DFT results

formula; system; theory; remark; result
gaseous FeMe2; name: dimethyliron; PBE0-D3(BJ)//ωB97X-D3(BJ); not checked against measurements; "vertical ionization energy 8.69 eV; adiabatic ionization energy 7.82 eV; vertical electron affinity 0.81 eV; adiabatic electron affinity 0.86 eV; anion vertical detachment energy 0.83 eV"
gaseous YI; name: yttrium monoiodide; PBE0-D3(BJ)//ωB97X-D3(BJ); not checked against measurements; "vertical ionization energy 6.20 eV; adiabatic ionization energy 6.21 eV; adiabatic electron affinity 0.99 eV"
gaseous Rh(dmae)2; name: bis(2-dimethylaminoethoxo)rhodium; ωB97M-V//ωB97X-D3(BJ); not checked against measurements; "vertical ionization energy 6.72 eV; adiabatic ionization energy 6.48 eV; adiabatic electron affinity 0.38 eV; anion vertical detachment energy 0.65 eV"
gaseous SiH2MeCl; name: chloro(methyl)silane; CCSD(T)//ωB97X-D3(BJ); not checked against measurements; "vertical ionization energy 11.31 eV; adiabatic ionization energy 10.53 eV"
gaseous Si2Me6; name: hexamethyldisilane; PBE0-D3(BJ)//ωB97X-D3(BJ); not checked against measurements; "vertical ionization energy 8.44 eV; adiabatic ionization energy 7.58 eV"
gaseous WH2F3; name: trifluorodihydridotungsten; CCSD(T)//ωB97X-D3(BJ); not checked against measurements; "vertical ionization energy 8.90 eV; adiabatic ionization energy 8.60 eV; vertical electron affinity 0.87 eV"
gaseous MnI(CO); name: carbonyliodomanganese; CCSD(T)//ωB97X-D3(BJ); "not checked against measurements; spin-contaminated"; "vertical ionization energy 7.27 eV; adiabatic ionization energy 6.85 eV; adiabatic electron affinity 1.40 eV"
gaseous Ni(PF3); name: (trifluorophosphine)nickel; ωB97M-V//ωB97X-D3(BJ); "not checked against measurements; unsure, as CCSD(T) disagrees; the double hybrid and the other functionals disagree"; "vertical ionization energy 7.67 eV; adiabatic ionization energy 7.02 eV"
gaseous Ru(allyl)I(CO); name: (allyl)(carbonyl)iodoruthenium; ωB97M-V//ωB97X-D3(BJ); not checked against measurements; "vertical ionization energy 8.34 eV; adiabatic ionization energy 7.99 eV; adiabatic electron affinity 2.00 eV"
gaseous Al(NH3); name: amminealuminium; r2SCAN-D4//ωB97X-D3(BJ); "not checked against measurements; a structure keeps a stray imaginary mode"; "vertical ionization energy 5.11 eV; adiabatic ionization energy 5.13 eV; adiabatic electron affinity (the anion is in loosely held pieces) 0.25 eV"
gaseous Cu(NH3); name: amminecopper; ωB97M-V//ωB97X-D3(BJ); not checked against measurements; "vertical ionization energy 5.76 eV; adiabatic ionization energy 5.68 eV; vertical electron affinity 0.18 eV"
gaseous SiFBrI2; name: bromofluorodiiodosilane; r2SCAN-D4//ωB97X-D3(BJ); this method's mean absolute error is over its lab check's limit; vertical ionization energy 9.36 eV
gaseous BH2(NEt2); name: (diethylamino)borane; PBE0-D3(BJ)//ωB97X-D3(BJ); -; vertical ionization energy 9.18 eV
gaseous LuOF; name: fluorooxolutetium; r2SCAN-D4//ωB97X-D3(BJ); not checked against measurements; "vertical ionization energy 8.93 eV; adiabatic ionization energy 8.48 eV; vertical electron affinity 1.48 eV; adiabatic electron affinity 1.53 eV; anion vertical detachment energy 1.61 eV"
gaseous ZnEt(iPr); name: ethyl(isopropyl)zinc; PBE0-D3(BJ)//ωB97X-D3(BJ); -; vertical ionization energy 8.12 eV
gaseous GaCl3(OH2); name: aquatrichlorogallium; r2SCAN-D4//ωB97X-D3(BJ); not checked against measurements; "vertical ionization energy 10.54 eV; adiabatic ionization energy 10.22 eV; vertical electron affinity 0.32 eV; adiabatic electron affinity (the anion is in loosely held pieces) 1.60 eV; anion vertical detachment energy (the anion is in loosely held pieces) 3.67 eV"